DFT results

When monoclinic K₄InI₃Br₂ in C2/m (+2% uniaxial strain along [010]) is calculated with LDA, the calculated band gap is 2.68 eV.

When tetragonal MgAg₂Cu in I4/mmm is calculated with HSE12s, the calculated band gap is 0.00 eV.

When orthorhombic GaAl₂P₂As in Imm2 is calculated with r2SCAN+rVV10, the calculated band gap is 1.72 eV.

We ran PBEsol+D3(BJ) on orthorhombic InGaTe₃ in Cmc2₁ and found that its calculated band gap is 0.43 eV.

When tetragonal BeHg₄Te₅ in I4̄ is calculated with LDA, the calculated band gap is 0.00 eV.

When tetragonal ordered Li₃Sb₀.₅As₀.₅ in P4/mmm is calculated with HSE06, the calculated band gap is 1.37 eV.

When Ru7Rh in Fmm2 is calculated with TPSS, the calculated band gap is 0.00 eV.

When HgSbO2I in P21/m is calculated with mTASK, the calculated band gap is 2.33 eV.